First-principles data

## stannite-type Cu2ZnSnSe4, -1.6% axial strain in the [110] direction
r2SCAN meta-GGA results
strain-induced change in total energy: 1.384 meV/atom
σ (uniaxial, tension positive): -1.213 GPa

## LaAuSO2 (space group P21), -1.2% isotropic strain within the (001) plane
MACE-MPA-0 (machine-learned potential) results
remark: doubtful: this method may have relaxed the cell to another structure than the given one
strain-induced change in total energy: -4.379 meV/atom
direction-averaged in-plane stress σ_ip (positive for tension): 1.695 GPa

## Ga2Al5As2Sb5 (space group R3m), +2.4% axial strain in the [0001] direction
Hartree-Fock results
strain-induced change in total energy: 6.609 meV/atom
σ (uniaxial, tension positive): 3.084 GPa

## LaBrClI (space group Pm), +2.25% shear strain between [100] and [010]
SevenNet-l3i5 (machine-learned potential) results
strain-induced change in total energy: 0.905 meV/atom
σ_shear: 0.387 GPa

## PbSnSe2 (space group P4/mmm), -0.8% isotropic strain within the (001) plane
r2SCAN+SOC results
strain-induced change in total energy: 1.716 meV/atom
direction-averaged in-plane stress σ_ip (positive for tension): -1.205 GPa

## WMo3S8 (space group P-6m2), [1-100]–[0001] shear strain: +2.25%
PET-OMAD-S+D3(BJ) (machine-learned potential) results
strain-induced change in total energy: 0.643 meV/atom
σ_shear: 0.547 GPa

## Ba3Sb2O8 (space group R-3m), -1.2% isotropic strain within the (0001) plane
GGA-PBEsol results
strain-induced change in total energy: 1.584 meV/atom
direction-averaged in-plane stress σ_ip (positive for tension): -1.250 GPa

## Ga6P2As3Sb (space group P-4m2), +2% isotropic strain within the (001) plane
GFN1-xTB (tight binding) results
strain-induced change in total energy: 5.054 meV/atom
direction-averaged in-plane stress σ_ip (positive for tension): 1.619 GPa

## Zr4Mo4Al3Ga (space group Amm2), +1.2% biaxial strain in the (001) plane
PET-OMat-S (machine-learned potential) results
strain-induced change in total energy: 4.328 meV/atom
direction-averaged in-plane stress σ_ip (positive for tension): 3.059 GPa

## In4AlPAs4 (space group Imm2), +3% axial strain in the [100] direction
GGA-PBEsol results
strain-induced change in total energy: 5.711 meV/atom
σ (uniaxial, tension positive): 2.280 GPa

## ZrTiPt2Si2 (space group P-4m2), -4.5% isotropic strain within the (001) plane
PET-OMAD-S (machine-learned potential) results
strain-induced change in total energy: 52.94 meV/atom
direction-averaged in-plane stress σ_ip (positive for tension): -11.03 GPa

## LiVCoAl (space group F-43m), +2.4% isotropic strain within the (001) plane
GGA-PBEsol results
strain-induced change in total energy: 11.28 meV/atom
direction-averaged in-plane stress σ_ip (positive for tension): 6.300 GPa

## Cs4TlI4Cl (space group I4), +0.8% axial strain in the [100] direction
r2SCAN meta-GGA results
strain-induced change in total energy: 0.161 meV/atom
σ (uniaxial, tension positive): 0.121 GPa

## HP3-SiS2, -1.6% isotropic strain within the (100) plane
MACE-MPA-0 (machine-learned potential) results
strain-induced change in total energy: 2.702 meV/atom
direction-averaged in-plane stress σ_ip (positive for tension): -1.205 GPa

## VFe4AlSi2 (space group R-3m), -0.75% isotropic strain within the (10-10) plane
GGA-PBEsol results
strain-induced change in total energy: 1.994 meV/atom
direction-averaged in-plane stress σ_ip (positive for tension): -4.054 GPa

## GaAl3N4 (space group R-3m), +0.75% axial strain in the [1-100] direction
r2SCAN meta-GGA results
strain-induced change in total energy: 0.744 meV/atom
σ (uniaxial, tension positive): 3.896 GPa

## Nb2MoO8 (space group P1), +2.4% isotropic strain within the (001) plane
r2SCAN meta-GGA results
strain-induced change in total energy: 9.201 meV/atom
direction-averaged in-plane stress σ_ip (positive for tension): 4.048 GPa

## zincblende BP (space group F-43m), -1.2% axial strain in the [001] direction
BLYP results
strain-induced change in total energy: 1.716 meV/atom
σ (uniaxial, tension positive): -3.712 GPa

## CdGaAlSSe3 (space group P1), +2% (001) biaxial strain, out-of-plane dimension fixed
TM results
strain-induced change in total energy: 4.547 meV/atom
direction-averaged in-plane stress σ_ip (positive for tension): 1.539 GPa

## Ca3AlGa2Si2NbO14 (space group C2), uniaxial ε_[100] = +1%, ε_⊥ = 0
PET-MAD-S 1.6 (machine-learned potential) results
strain-induced change in total energy: 0.584 meV/atom
σ (uniaxial, tension positive): 1.533 GPa

## YScGaN3 (space group P3m1), +1.5% uniaxial strain along [1-100]
GGA-PBEsol results
strain-induced change in total energy: 1.357 meV/atom
σ (uniaxial, tension positive): 2.389 GPa

## Al2PAs (space group P-4m2), +1.2% axial strain in the [001] direction
r2SCAN meta-GGA results
strain-induced change in total energy: 0.857 meV/atom
σ (uniaxial, tension positive): 1.080 GPa

## SrBeSbH (space group P3m1), -1.5% uniaxial strain along [0001]
r2SCAN meta-GGA results
strain-induced change in total energy: 1.088 meV/atom
σ (uniaxial, tension positive): -1.212 GPa

## ZnAl2Se4 (space group I-42m), -1% biaxial strain in the (110) plane
GGA-PBEsol results
strain-induced change in total energy: 1.544 meV/atom
direction-averaged in-plane stress σ_ip (positive for tension): -1.076 GPa